Calculated properties

| Crystal | Space group | Functional | Remark | Enthalpy of mixing ΔH_mix from the P4/nbm end members BaGaAlS4 and BaGaAlSe4 [meV/atom] |
|---|---|---|---|---|
| Ba2Ga2Al2Se3S5 | P1 | HSE06 | doubtful: it includes the strain energy of another functional's geometry | 5.269 |